Calculated properties

WC run on Mg2Ge2Se3Te3 (space group Cm) finished: DOS near EF (about ±0.4 eV) = 0.185 states/eV per atom